compound, space group, case, experimental value, functional, remark, result
monoclinic NbHf2GeO8, No. 12, -, -, SevenNet-0 (machine-learned potential), -, K_0 195 GPa
GaN, -, -, -, GFN1-xTB (tight binding), -, lowest zone-center optical phonon frequency (negative if imaginary) 97.10 cm-1
trigonal MoNbS2Se2, No. 156, -, -, LAK, -, DOS near E_F (about ±0.2 eV) 0.447 states/eV per atom
orthorhombic HgCdPBr, No. 25, pressurized to 8 GPa, -, r²SCAN, -, computed E_g^dir 1.881 eV
trigonal GaIn2As3, No. 156, -, -, PET-OMat-S+D3(BJ) (machine-learned potential), -, mean atomic volume 26.7 Å^3/atom
SnSi2C3, P3m1, -, -, rev-vdW-DF2, -, DOS near E_F (about ±0.2 eV) 0.294 states/eV per atom
L12 TiAl3, Pm-3m, -, "TiAl3 (tI8, I4/mmm): bulk modulus 105.6 GPa (polycrystal, average of single-crystal constants)", GGA-PBEsol, -, K_0 112 GPa
rhombohedral Li2PNbS6, No. 146, +1% [1-100] uniaxial strain, -, PBE+D3(BJ), -, electron effective mass 1.39 m_e
monoclinic GaBO2Te, No. 9, -, -, GGA-PBE, doubtful: it includes the strain energy of another functional's geometry, ΔH_f -1.11 eV atom⁻¹
rhombohedral ordered Mg0.25Zn0.75O, No. 160, -1.5% biaxial (10-10) strain at constant perpendicular cell length, -, PET-OMAD-S (machine-learned potential), -, E_strain 5.228 meV atom⁻¹; mean biaxial stress (tension positive) -4.846 GPa
Hf3S2Se3Te, P3m1, +1.2% biaxial strain in the (0001) plane, -, r2SCAN+D3(BJ), -, (0001) out-of-plane strain -0.543 %
Al2Ga2P3As, Pm, -, -, HSE06@PBE, -, computed electronic band gap 1.93 eV